Simulation summary

rev-vdW-DF2 predicts that W2MoS2Se2Te2 (P3m1) (+1.5% biaxial strain in the (0001) plane) has a cell volume per atom of 22.3 Å3/atom.